Computed values

Compound & Symmetry & Functional & Result \\
\hline
rhombohedral LuOF & No. 166 & r2SCAN+rVV10 & V/N 13.4 Å³/atom \\
TaNb2Sn & Ama2 & PBE & modulus of rigidity 31 GPa; E-modulus 88 GPa \\